Relaxed structures from a DFT study of interstitial Ru inside the layer in free-standing monolayer 2H-WSe2

They can include metastable forms and reference structures, such as a clean host or a free molecule. Learned potentials proposed many of the starting structures, and made any amorphous part.

A slab (RuSe72W36, charge +1, net moment 1 μB), relaxed in r2SCAN+rVV10:
109
Lattice="19.7951 0 0 -9.8975 17.143 0 0 0 19" pbc="T T F"
Se 16.297 2.523 7.518
Se 8.684 15.709 7.519
Se -0.084 1.856 7.704
Se 3.307 1.884 7.826
Se 1.636 4.779 7.826
Se -1.655 4.975 7.777
Se -8.065 16.079 7.777
Se 6.61 1.902 7.903
Se 9.887 1.921 7.938
Se 13.145 1.929 7.939
Se 4.952 4.763 7.89
Se 8.245 4.769 7.945
Se 14.748 4.921 7.931
Se 3.303 7.63 7.903
Se 6.603 7.612 7.945
Se -3.324 7.702 7.929
Se 0.006 7.687 7.895
Se -1.638 10.509 7.936
Se 1.663 10.501 7.922
Se 4.958 10.458 7.937
Se 9.986 13.169 7.93
Se -6.539 13.27 7.929
Se -3.264 13.327 7.936
Se 6.594 13.276 7.939
Se 0.031 13.351 7.935
Se -4.887 16.161 7.895
Se -1.621 16.189 7.922
Ru 17.423 0.535 8.037
Se 11.516 4.788 7.972
Se 9.894 7.617 7.986
Se 13.171 7.659 7.983
Se 8.255 10.436 7.972
Se 11.569 10.433 7.983
Se -4.938 10.482 7.966
Se 3.342 13.353 7.959
Se 1.688 16.218 7.959
Se 5.053 16.25 7.951
W 18.024 3.04 9.334
W 9.995 16.946 9.334
W 1.594 2.825 9.431
W 4.921 2.842 9.534
W 14.781 2.953 9.542
W -0.007 5.738 9.511
W 3.272 5.697 9.534
W 8.299 14.181 9.542
W -6.581 17.124 9.511
W 6.614 0.001 9.575
W 9.894 0.018 9.598
W 13.246 0.034 9.63
W 8.228 2.859 9.599
W 11.518 2.872 9.622
W 6.576 5.701 9.596
W 9.872 5.714 9.642
W -3.295 5.777 9.555
W 13.153 5.766 9.647
W 8.235 8.549 9.641
W -4.952 8.596 9.639
W -1.643 8.601 9.59
W 1.659 8.584 9.575
W 4.941 8.552 9.599
W -6.579 11.413 9.639
W -3.279 11.44 9.619
W 0.02 11.446 9.601
W 3.313 11.416 9.598
W 6.597 11.396 9.622
W 9.921 11.364 9.647
W -8.192 14.257 9.555
W -4.919 14.276 9.59
W -1.624 14.294 9.601
W 1.673 14.299 9.607
W 5.004 14.31 9.63
W 11.539 8.567 9.668
W 6.445 17.054 9.886
Se -0.134 1.827 10.945
Se 3.213 1.903 11.147
Se 1.605 4.688 11.147
Se 6.551 1.905 11.236
Se 16.485 2.021 11.179
Se 4.895 4.73 11.218
Se -1.642 4.762 11.172
Se 14.851 4.812 11.249
Se 0.012 7.606 11.223
Se 3.276 7.577 11.236
Se 9.943 13.312 11.249
Se 8.343 16.123 11.179
Se -8.243 16.196 11.172
Se -4.954 16.207 11.223
Se 9.868 1.907 11.278
Se 13.198 1.952 11.269
Se 8.204 4.747 11.282
Se 11.519 4.764 11.309
Se -3.276 7.634 11.268
Se 6.564 7.588 11.282
Se 9.874 7.605 11.323
Se 13.201 7.641 11.331
Se 4.936 10.448 11.278
Se -4.919 10.493 11.306
Se -1.621 10.488 11.274
Se 1.66 10.47 11.261
Se 8.236 10.45 11.309
Se 11.569 10.469 11.331
Se -6.573 13.345 11.268
Se 0.025 13.347 11.271
Se 3.322 13.317 11.258
Se 6.64 13.31 11.269
Se -3.275 13.352 11.274
Se -1.649 16.202 11.261
Se 1.647 16.218 11.258
Se 4.798 16.103 11.482

A slab (RuSe72W36, charge +1, net moment 1 μB), relaxed in r2SCAN+rVV10:
109
Lattice="19.7951 0 0 -9.8975 17.143 0 0 0 19" pbc="T T F"
Se 4.738 16.085 7.727
Se 6.627 1.917 7.833
Se 9.911 1.914 7.827
Se 13.207 1.897 7.838
Se 0.028 2.172 7.774
Se 4.974 4.779 7.83
Se 8.268 4.772 7.836
Se 11.561 4.764 7.837
Se 14.862 4.753 7.838
Se 1.693 4.914 7.791
Se -1.653 4.954 7.753
Se 6.617 7.625 7.829
Se 9.908 7.623 7.832
Se 13.196 7.62 7.831
Se -3.319 7.671 7.833
Se 0.009 7.693 7.829
Se 3.326 7.663 7.831
Se -4.951 10.484 7.828
Se -1.651 10.489 7.824
Se 1.636 10.483 7.822
Se 4.941 10.467 7.826
Se 8.251 10.475 7.833
Se 11.546 10.48 7.834
Se -6.548 13.316 7.824
Se -3.27 13.309 7.829
Se -0.014 13.323 7.823
Se 3.234 13.281 7.824
Se 6.517 13.282 7.826
Se -8.089 16.146 7.829
Se -4.793 16.137 7.758
Se 8.055 16.079 7.791
Se -1.62 16.187 7.829
Se 1.595 16.175 7.829
Se 16.569 1.83 7.918
Se 3.323 1.885 7.901
Se 9.888 13.354 7.854
W 9.892 0.01 9.5
Ru 1.036 0.57 9.502
W 18.51 0.656 9.501
W 14.856 2.844 9.5
W 4.995 2.883 9.5
W 8.273 2.863 9.5
W 11.557 2.853 9.5
W 1.661 3.113 9.5
W -1.621 3.214 9.5
W 6.616 5.728 9.5
W 9.914 5.722 9.5
W 13.213 5.716 9.5
W -3.301 5.772 9.5
W 0.014 5.808 9.5
W 3.337 5.769 9.5
W -1.654 8.609 9.5
W 1.662 8.607 9.5
W 4.972 8.584 9.5
W 8.258 8.573 9.5
W 11.553 8.574 9.5
W 14.83 8.595 9.5
W -6.59 11.429 9.5
W -3.293 11.419 9.5
W -0.008 11.432 9.5
W 3.276 11.401 9.5
W 6.579 11.406 9.5
W 9.897 11.432 9.5
W -8.182 14.233 9.5
W 4.846 14.245 9.5
W 8.15 14.2 9.5
W -4.889 14.284 9.5
W -1.638 14.278 9.5
W 1.614 14.265 9.5
W 6.242 16.861 9.5
W -6.327 16.97 9.5
W -3.254 17.137 9.5
W 3.238 17.109 9.5
Se 16.568 1.83 11.082
Se 3.323 1.885 11.1
Se 9.888 13.354 11.147
Se 6.627 1.917 11.167
Se 9.911 1.914 11.173
Se 13.207 1.897 11.162
Se 0.028 2.173 11.228
Se 4.974 4.779 11.17
Se 8.268 4.772 11.164
Se 11.561 4.764 11.163
Se 14.862 4.753 11.162
Se 1.693 4.915 11.209
Se -1.653 4.955 11.247
Se 6.617 7.625 11.171
Se 9.908 7.623 11.168
Se 13.196 7.62 11.169
Se -3.319 7.671 11.167
Se 0.009 7.693 11.171
Se 3.326 7.663 11.169
Se -4.951 10.484 11.172
Se -1.651 10.489 11.176
Se 1.636 10.483 11.178
Se 4.941 10.467 11.174
Se 8.251 10.475 11.167
Se 11.547 10.48 11.166
Se -6.547 13.315 11.176
Se -3.27 13.309 11.171
Se -0.015 13.323 11.177
Se 3.234 13.281 11.176
Se 6.517 13.282 11.175
Se -8.088 16.145 11.172
Se -4.793 16.137 11.241
Se 8.054 16.078 11.21
Se -1.62 16.187 11.17
Se 1.595 16.175 11.171
Se 4.738 16.085 11.273

A slab (RuSe72W36, charge +1, net moment 1 μB), relaxed in r2SCAN+rVV10:
109
Lattice="19.7951 0 0 -9.8975 17.143 0 0 0 19" pbc="T T F"
Se -0.004 2.18 7.493
Se -1.673 5.035 7.516
Se 4.701 16.067 7.517
Se 8.011 16.051 7.497
Se 13.155 1.896 7.646
Se 16.496 1.902 7.589
Se 14.828 4.796 7.647
Se 9.867 1.902 7.708
Se 4.96 4.733 7.738
Se 1.686 4.826 7.688
Se 8.243 4.755 7.723
Se 11.531 4.766 7.697
Se 3.318 7.63 7.707
Se 6.609 7.608 7.721
Se 9.897 7.619 7.723
Se 13.18 7.639 7.709
Se -3.329 7.706 7.688
Se 0.02 7.703 7.683
Se 4.946 10.448 7.707
Se -4.953 10.501 7.739
Se -1.663 10.506 7.717
Se 1.636 10.48 7.701
Se 8.274 10.472 7.739
Se -0.036 13.323 7.717
Se 3.235 13.267 7.683
Se 6.562 13.264 7.691
Se -1.677 16.174 7.737
Se 1.557 16.166 7.686
Se 3.307 1.822 7.8
Se 6.591 1.887 7.753
Se 11.555 10.482 7.756
Se -6.577 13.324 7.837
Se -3.31 13.335 7.768
Se 9.971 13.356 7.802
Se -4.936 16.168 7.837
Se -8.19 16.149 7.943
W 18.431 0.788 9.073
W -1.605 3.284 9.213
W 6.252 16.888 9.214
W 11.545 2.846 9.348
W 1.672 2.921 9.342
W 14.834 2.86 9.264
W 13.201 5.715 9.349
W -3.305 5.779 9.317
W -0.01 5.794 9.326
W 4.872 14.248 9.326
W 8.205 14.229 9.346
W 3.238 17.109 9.316
W 6.641 0 9.443
W 4.957 2.839 9.427
W 8.248 2.858 9.398
W 3.311 5.737 9.378
W 6.604 5.71 9.393
W 9.897 5.709 9.381
W -1.65 8.601 9.366
W 1.665 8.595 9.371
W 4.957 8.562 9.384
W 8.25 8.56 9.394
W 11.542 8.562 9.4
W 14.831 8.588 9.383
W -3.293 11.423 9.418
W -0.003 11.426 9.386
W 3.284 11.398 9.371
W 6.582 11.399 9.379
W 9.912 11.42 9.43
W 13.214 11.384 9.446
W -1.646 14.276 9.417
W 1.621 14.265 9.365
W -0.026 17.14 9.381
W -4.905 14.255 9.49
W -8.162 14.255 9.578
W -6.538 17.074 9.577
Ru -9.366 16.814 9.869
Se 16.599 1.843 10.775
Se 9.918 1.909 11.044
Se 13.234 1.895 10.971
Se 0.008 1.986 10.953
Se 11.564 4.746 11.021
Se 14.869 4.728 10.971
Se 1.634 4.814 11.01
Se -3.309 7.639 11.025
Se 3.303 7.629 11.05
Se 13.199 7.591 11.045
Se 0.01 7.658 11.027
Se 4.938 10.461 11.05
Se 3.268 13.299 11.027
Se 6.544 13.313 11.011
Se 8.17 16.134 10.958
Se 1.624 16.182 11.023
Se 6.622 1.92 11.094
Se 3.279 1.956 11.1
Se 4.95 4.773 11.06
Se 8.258 4.764 11.059
Se -1.66 4.916 11.056
Se 6.601 7.612 11.059
Se 9.896 7.6 11.059
Se -4.923 10.438 11.092
Se 11.542 10.438 11.097
Se -1.634 10.466 11.063
Se 1.648 10.473 11.052
Se 8.233 10.46 11.062
Se -3.243 13.297 11.117
Se 0.013 13.319 11.063
Se 9.841 13.314 11.105
Se 4.808 16.117 11.055
Se -1.608 16.18 11.09
Se -6.508 13.216 11.169
Se -4.807 16.165 11.165
Se -7.859 15.963 11.507

A slab (RuSe72W36, charge +1, net moment 3 μB), relaxed in r2SCAN+rVV10:
109
Lattice="19.7951 0 0 -9.8975 17.143 0 0 0 19" pbc="T T F"
Se 0 2.133 7.708
Se -6.4 13.219 7.708
Se 6.4 13.219 7.709
Se 3.307 1.936 7.834
Se 6.605 1.909 7.836
Se 9.898 1.91 7.829
Se 13.191 1.909 7.837
Se 16.489 1.935 7.835
Se -1.67 4.826 7.831
Se 1.67 4.827 7.83
Se 4.959 4.772 7.827
Se 8.252 4.76 7.829
Se 11.543 4.76 7.829
Se 14.836 4.772 7.827
Se -3.291 7.624 7.82
Se 0 7.636 7.823
Se 3.291 7.624 7.82
Se 6.595 7.606 7.827
Se 9.898 7.612 7.836
Se 13.2 7.605 7.827
Se -4.903 10.427 7.83
Se 4.903 10.427 7.831
Se -1.635 10.468 7.823
Se 1.635 10.468 7.823
Se 8.225 10.455 7.835
Se 11.57 10.455 7.835
Se -3.233 13.319 7.83
Se 0 13.324 7.82
Se 3.234 13.319 7.831
Se -4.918 16.182 7.834
Se -1.636 16.195 7.827
Se 1.636 16.195 7.827
Se 4.919 16.182 7.835
Se 9.898 13.288 7.879
Se -8.208 16.214 7.878
Se 8.208 16.214 7.879
W 3.369 0.04 9.5
W 9.898 0.008 9.498
W 16.427 0.04 9.5
W 0 0.493 9.501
W -1.64 2.931 9.499
W 1.64 2.932 9.499
W 4.954 2.877 9.498
W 8.254 2.861 9.498
W 11.542 2.861 9.498
W 14.841 2.877 9.499
W 3.319 5.744 9.498
W 6.605 5.711 9.498
W 9.898 5.708 9.498
W 13.19 5.711 9.498
W 16.476 5.744 9.498
W 0 5.753 9.498
W 4.933 8.54 9.498
W 14.862 8.54 9.498
W -1.645 8.574 9.497
W 1.646 8.574 9.497
W 8.233 8.557 9.499
W 11.562 8.557 9.499
W 9.898 11.349 9.5
W -6.529 11.4 9.499
W -3.266 11.41 9.498
W 0 11.424 9.497
W 3.267 11.41 9.498
W 6.53 11.4 9.5
W -7.821 14.039 9.501
W 7.821 14.04 9.502
W -4.889 14.241 9.499
W 4.889 14.24 9.5
W -1.614 14.288 9.498
W 1.614 14.288 9.498
Ru 9.897 15.238 9.504
W -3.279 17.138 9.498
W 3.28 17.138 9.499
Se 9.898 13.286 11.125
Se -8.206 16.215 11.125
Se 8.207 16.214 11.125
Se 3.308 1.937 11.164
Se 6.605 1.909 11.16
Se 9.898 1.91 11.167
Se 13.19 1.909 11.16
Se 16.488 1.937 11.164
Se -1.67 4.828 11.166
Se 1.67 4.828 11.166
Se 4.959 4.772 11.169
Se 8.252 4.76 11.167
Se 11.543 4.76 11.167
Se 14.836 4.772 11.169
Se -3.29 7.624 11.175
Se 0 7.637 11.171
Se 3.29 7.624 11.175
Se 6.595 7.605 11.169
Se 9.898 7.611 11.16
Se 13.201 7.605 11.169
Se -4.902 10.426 11.166
Se 4.902 10.426 11.166
Se -1.634 10.468 11.171
Se 1.634 10.468 11.171
Se 8.225 10.454 11.164
Se 11.571 10.454 11.164
Se -3.232 13.318 11.166
Se 0 13.323 11.175
Se 3.232 13.318 11.166
Se -4.917 16.182 11.164
Se -1.635 16.195 11.169
Se 1.636 16.195 11.169
Se 4.918 16.182 11.164
Se 0 2.135 11.291
Se -6.398 13.218 11.291
Se 6.399 13.218 11.292

A slab (RuSe72W36, charge +1, net moment 1 μB), relaxed in HSE06:
109
Lattice="19.7233 0 0 -9.8616 17.0809 0 0 0 19" pbc="T T F"
Se 4.711 16.013 7.734
Se 6.604 1.904 7.837
Se 9.876 1.901 7.831
Se 13.158 1.883 7.842
Se 0.027 2.162 7.787
Se 8.238 4.748 7.839
Se 11.519 4.741 7.84
Se 14.807 4.73 7.842
Se 4.956 4.756 7.833
Se -1.647 4.941 7.757
Se 1.686 4.894 7.794
Se -3.308 7.641 7.835
Se 3.314 7.63 7.834
Se 6.593 7.592 7.833
Se 9.872 7.589 7.835
Se 13.148 7.587 7.835
Se 0.009 7.663 7.83
Se -4.933 10.44 7.83
Se -1.645 10.446 7.827
Se 1.629 10.438 7.825
Se 4.921 10.422 7.829
Se 8.22 10.43 7.837
Se 11.505 10.436 7.838
Se 3.218 13.223 7.825
Se 6.489 13.226 7.828
Se -6.523 13.262 7.828
Se -3.256 13.253 7.83
Se -0.016 13.267 7.826
Se 8.013 16.012 7.803
Se -8.047 16.085 7.837
Se -4.768 16.069 7.762
Se -1.613 16.121 7.832
Se 1.585 16.108 7.831
Se 16.515 1.813 7.925
Se 3.312 1.868 7.907
Se 9.852 13.298 7.857
W 9.855 0.002 9.5
Ru 1.035 0.566 9.502
W 18.428 0.664 9.501
W 8.244 2.847 9.5
W 11.516 2.837 9.5
W 14.802 2.827 9.5
W 4.98 2.867 9.5
W 1.659 3.097 9.5
W -1.617 3.208 9.5
W 3.325 5.744 9.5
W 6.592 5.701 9.5
W 9.878 5.695 9.5
W 13.165 5.689 9.5
W -3.291 5.75 9.5
W 0.015 5.789 9.5
W 4.953 8.547 9.5
W 8.228 8.536 9.5
W 11.51 8.537 9.5
W -1.648 8.573 9.5
W 1.656 8.571 9.5
W 14.775 8.559 9.5
W -6.565 11.381 9.5
W -3.282 11.372 9.5
W -0.008 11.384 9.5
W 3.263 11.353 9.5
W 6.552 11.357 9.5
W 9.861 11.382 9.5
W 8.118 14.136 9.5
W -8.151 14.176 9.5
W -4.867 14.223 9.5
W -1.632 14.219 9.5
W 1.606 14.205 9.5
W 4.821 14.18 9.5
W 6.213 16.792 9.5
W -6.296 16.902 9.5
W 3.219 17.04 9.5
W -3.238 17.068 9.5
Se 16.515 1.813 11.076
Se 3.312 1.868 11.093
Se 9.852 13.298 11.143
Se 6.604 1.904 11.163
Se 9.876 1.901 11.169
Se 13.158 1.883 11.158
Se 0.026 2.163 11.214
Se 8.238 4.748 11.161
Se 11.519 4.741 11.159
Se 14.807 4.73 11.158
Se 4.956 4.756 11.166
Se -1.647 4.942 11.243
Se 1.686 4.894 11.205
Se -3.308 7.641 11.164
Se 3.314 7.63 11.166
Se 6.593 7.592 11.167
Se 9.872 7.589 11.164
Se 13.148 7.587 11.165
Se 0.009 7.663 11.169
Se -4.933 10.44 11.169
Se -1.645 10.446 11.172
Se 1.629 10.438 11.174
Se 4.921 10.422 11.17
Se 8.22 10.43 11.163
Se 11.505 10.435 11.162
Se 3.217 13.223 11.174
Se 6.489 13.226 11.172
Se -6.523 13.261 11.171
Se -3.256 13.253 11.169
Se -0.016 13.268 11.174
Se 8.012 16.012 11.198
Se -8.046 16.084 11.164
Se -4.768 16.069 11.237
Se -1.613 16.121 11.168
Se 1.585 16.108 11.168
Se 4.711 16.013 11.266

A slab (RuSe72W36, net moment 2 μB), relaxed in HSE06:
109
Lattice="19.7233 0 0 -9.8616 17.0809 0 0 0 19" pbc="T T F"
Se 16.25 2.525 7.534
Se 8.668 15.657 7.534
Se -0.013 1.891 7.783
Se -1.646 4.985 7.845
Se -8.011 16.009 7.845
Se 3.311 1.88 7.92
Se 1.64 4.774 7.921
Se 6.587 1.893 7.999
Se 9.845 1.906 8.023
Se 13.086 1.904 7.995
Se 4.936 4.747 7.988
Se 8.213 4.75 8.034
Se 11.474 4.77 8.045
Se 14.696 4.912 7.992
Se 3.29 7.605 7.999
Se 6.577 7.584 8.034
Se -3.312 7.686 8.007
Se 0.007 7.668 7.986
Se 4.93 10.419 8.023
Se 8.224 10.398 8.045
Se -1.635 10.471 8.028
Se 1.648 10.459 8.017
Se 9.959 13.117 7.992
Se -6.505 13.216 8.007
Se 6.549 13.228 7.995
Se -3.254 13.275 8.028
Se 0.014 13.293 8.03
Se 3.29 13.281 8.029
Se -4.861 16.1 7.986
Se -1.624 16.125 8.016
Se 1.642 16.136 8.029
Se 4.925 16.128 8.02
Ru 17.51 0.619 8.058
Se 9.858 7.589 8.068
Se 13.123 7.635 8.06
Se -4.918 10.445 8.051
Se 11.53 10.394 8.06
W -1.739 3.054 9.386
W -9.73 16.894 9.386
W 1.608 2.826 9.524
W 4.91 2.832 9.628
W 14.738 2.941 9.567
W -0.008 5.729 9.593
W 3.264 5.683 9.628
W -3.286 5.767 9.619
W 8.273 14.14 9.567
W -8.154 14.198 9.619
W -6.548 17.056 9.592
W 6.59 -0.001 9.666
W 9.854 0.009 9.684
W 13.153 0.005 9.684
W 8.201 2.847 9.685
W 11.482 2.857 9.685
W 6.556 5.682 9.683
W 9.84 5.692 9.718
W 13.107 5.745 9.713
W 4.923 8.525 9.685
W 8.206 8.522 9.718
W 11.5 8.537 9.742
W -4.936 8.564 9.717
W -1.641 8.572 9.676
W 1.651 8.554 9.666
W 9.885 11.325 9.713
W -6.556 11.37 9.717
W -3.27 11.397 9.707
W 0.012 11.399 9.693
W 3.291 11.376 9.684
W 6.572 11.361 9.686
W -4.902 14.22 9.676
W -1.627 14.238 9.693
W 1.651 14.238 9.693
W 4.938 14.234 9.684
W 6.451 17.01 9.792
Se -0.134 1.82 10.999
Se 3.208 1.89 11.234
Se 16.431 1.997 11.165
Se -1.644 4.748 11.237
Se 1.597 4.68 11.234
Se -8.215 16.13 11.237
Se 8.301 16.078 11.165
Se 6.534 1.898 11.323
Se 9.846 1.901 11.35
Se 13.175 1.937 11.303
Se 4.882 4.716 11.305
Se 14.8 4.772 11.294
Se -3.271 7.601 11.342
Se 0.007 7.579 11.307
Se 3.268 7.556 11.323
Se 1.652 10.432 11.348
Se -6.558 13.294 11.342
Se 3.3 13.27 11.342
Se 6.622 13.288 11.303
Se 9.89 13.278 11.294
Se -4.938 16.144 11.307
Se -1.645 16.142 11.348
Se 1.637 16.15 11.342
Se 8.183 4.732 11.361
Se 11.487 4.739 11.372
Se 6.546 7.567 11.361
Se 9.84 7.579 11.393
Se 13.153 7.606 11.4
Se -1.623 10.445 11.36
Se 4.926 10.422 11.35
Se 8.205 10.425 11.372
Se 11.521 10.434 11.4
Se -4.908 10.451 11.384
Se -3.271 13.299 11.36
Se 0.015 13.294 11.359
Se 4.82 16.068 11.466

A slab (RuSe72W36, charge +2), relaxed in HSE06:
109
Lattice="19.7233 0 0 -9.8616 17.0809 0 0 0 19" pbc="T T F"
Se 4.704 16.015 7.729
Se 6.607 1.908 7.835
Se 9.877 1.905 7.828
Se 13.157 1.887 7.839
Se 0.033 2.139 7.794
Se 11.519 4.744 7.838
Se 14.807 4.729 7.84
Se 4.958 4.757 7.832
Se 8.24 4.752 7.836
Se -1.644 4.931 7.756
Se 1.686 4.888 7.791
Se -3.306 7.635 7.833
Se 3.314 7.626 7.833
Se 6.595 7.593 7.829
Se 9.873 7.593 7.837
Se 13.148 7.587 7.83
Se 0.01 7.659 7.83
Se -4.933 10.437 7.833
Se -1.643 10.443 7.823
Se 1.628 10.437 7.822
Se 4.923 10.419 7.833
Se 8.226 10.438 7.834
Se 11.5 10.443 7.835
Se 3.213 13.225 7.825
Se 6.468 13.215 7.811
Se -6.502 13.251 7.81
Se -3.251 13.254 7.83
Se -0.015 13.268 7.824
Se 7.988 16.001 7.801
Se -8.018 16.075 7.836
Se -4.76 16.069 7.753
Se -1.61 16.126 7.829
Se 1.583 16.113 7.828
Se 16.519 1.81 7.924
Se 3.311 1.867 7.907
Se 9.852 13.342 7.88
W 9.856 0.008 9.499
Ru 1.04 0.544 9.507
W 18.422 0.647 9.503
W 11.516 2.84 9.499
W 14.801 2.827 9.499
W 4.982 2.867 9.499
W 8.246 2.85 9.499
W 1.658 3.096 9.5
W -1.611 3.199 9.501
W -3.288 5.743 9.499
W 3.323 5.738 9.499
W 6.595 5.705 9.499
W 9.879 5.697 9.499
W 13.164 5.692 9.499
W 0.017 5.781 9.499
W 4.956 8.541 9.499
W 8.225 8.544 9.499
W 11.516 8.544 9.499
W -1.649 8.571 9.498
W 1.657 8.57 9.499
W 14.774 8.553 9.498
W -6.573 11.39 9.499
W -3.276 11.37 9.498
W -0.008 11.383 9.498
W 3.258 11.352 9.499
W 6.562 11.366 9.5
W 9.861 11.39 9.5
W 8.049 14.137 9.501
W -8.084 14.18 9.501
W -4.872 14.22 9.499
W -1.629 14.224 9.498
W 1.603 14.21 9.499
W 4.827 14.178 9.5
W 6.194 16.795 9.501
W -6.27 16.907 9.499
W 3.216 17.044 9.499
W -3.238 17.072 9.499
Se 16.518 1.811 11.077
Se 3.311 1.865 11.092
Se 9.853 13.341 11.122
Se 6.607 1.907 11.164
Se 9.877 1.905 11.17
Se 13.157 1.888 11.159
Se 0.031 2.144 11.212
Se 11.52 4.744 11.16
Se 14.807 4.73 11.157
Se 4.958 4.757 11.166
Se 8.24 4.752 11.162
Se -1.645 4.933 11.243
Se 1.686 4.89 11.208
Se -3.307 7.636 11.164
Se 3.314 7.627 11.166
Se 6.595 7.593 11.17
Se 9.873 7.593 11.162
Se 13.148 7.587 11.167
Se 0.009 7.66 11.168
Se -4.932 10.437 11.164
Se -1.644 10.443 11.173
Se 1.627 10.437 11.176
Se 4.922 10.419 11.166
Se 8.226 10.437 11.165
Se 11.501 10.443 11.164
Se -6.5 13.249 11.188
Se 3.212 13.224 11.173
Se 6.467 13.214 11.19
Se -3.251 13.254 11.166
Se -0.016 13.268 11.174
Se 7.985 16 11.203
Se -8.013 16.071 11.171
Se -4.759 16.069 11.244
Se -1.61 16.126 11.168
Se 1.582 16.113 11.17
Se 4.703 16.015 11.271

A slab (RuSe72W36, charge -1, net moment 1 μB), relaxed in r2SCAN+rVV10:
109
Lattice="19.7951 0 0 -9.8975 17.143 0 0 0 19" pbc="T T F"
Se 16.344 2.5 7.5
Se 8.688 15.761 7.499
Se 0.046 1.931 7.748
Se -1.633 4.996 7.793
Se -8.037 16.087 7.792
Se 3.352 1.895 7.879
Se 1.668 4.811 7.879
Se 14.768 4.913 7.944
Se 0.013 7.697 7.948
Se 9.99 13.189 7.943
Se -4.874 16.162 7.948
Se 6.624 1.901 7.965
Se 9.887 1.905 7.992
Se 13.144 1.883 7.973
Se 4.966 4.771 7.953
Se 8.252 4.767 7.997
Se 11.525 4.776 8.003
Se 3.309 7.642 7.965
Se 6.606 7.619 7.997
Se 9.899 7.619 8.022
Se -3.317 7.706 7.963
Se 13.178 7.657 8.012
Se 8.25 10.45 8.003
Se 11.572 10.439 8.012
Se -4.936 10.483 8.005
Se -1.644 10.506 7.991
Se 1.646 10.493 7.986
Se 4.944 10.466 7.992
Se -6.531 13.274 7.963
Se -3.27 13.322 7.991
Se 0.002 13.334 8.004
Se 3.276 13.315 8.009
Se 6.554 13.297 7.972
Se 4.867 16.143 7.994
Se -1.636 16.178 7.986
Se 1.622 16.178 8.008
Ru 17.551 0.609 8.189
W -1.694 3.065 9.337
W -9.739 17 9.337
W 1.654 2.859 9.481
W 14.813 2.94 9.525
W 8.304 14.214 9.524
W 6.614 -0.001 9.637
W 4.947 2.849 9.596
W 3.292 5.716 9.596
W 6.592 5.71 9.649
W -3.283 5.777 9.575
W -0.001 5.754 9.556
W -1.646 8.599 9.639
W 1.657 8.585 9.637
W -8.184 14.268 9.574
W -4.922 14.274 9.639
W -6.565 17.121 9.555
W 9.875 0.001 9.662
W 8.241 2.858 9.654
W 11.531 2.861 9.654
W 9.888 5.714 9.678
W 13.167 5.759 9.666
W -4.951 8.593 9.673
W 4.947 8.564 9.654
W 8.243 8.562 9.677
W 11.547 8.571 9.696
W -6.58 11.415 9.672
W -3.288 11.435 9.671
W 0.002 11.432 9.668
W 3.29 11.407 9.662
W 6.594 11.413 9.654
W 9.922 11.379 9.666
W -1.645 14.284 9.668
W 1.632 14.275 9.679
W 4.913 14.268 9.676
W 3.266 17.119 9.676
W 6.365 17.006 9.78
Se -0.086 1.854 10.971
Se 16.514 1.977 11.108
Se 8.321 16.169 11.108
Se 3.242 1.901 11.202
Se 1.619 4.713 11.203
Se -1.639 4.76 11.204
Se 9.923 13.343 11.25
Se -8.244 16.2 11.203
Se 6.569 1.907 11.296
Se 9.888 1.91 11.325
Se 13.233 1.939 11.274
Se 4.915 4.742 11.276
Se 8.227 4.755 11.327
Se 11.543 4.757 11.334
Se 14.868 4.778 11.251
Se -3.283 7.619 11.302
Se 0.006 7.603 11.277
Se 3.287 7.591 11.296
Se 6.582 7.603 11.327
Se -4.933 10.485 11.345
Se -1.641 10.473 11.332
Se 1.646 10.459 11.328
Se 4.949 10.464 11.325
Se 8.242 10.474 11.333
Se -6.59 13.347 11.301
Se -3.297 13.341 11.332
Se -0.008 13.328 11.343
Se 3.282 13.293 11.334
Se 6.648 13.347 11.274
Se -4.959 16.203 11.277
Se -1.665 16.195 11.328
Se 1.607 16.195 11.335
Se 9.886 7.612 11.352
Se 13.206 7.63 11.355
Se 11.561 10.478 11.355
Se 4.768 16.086 11.501
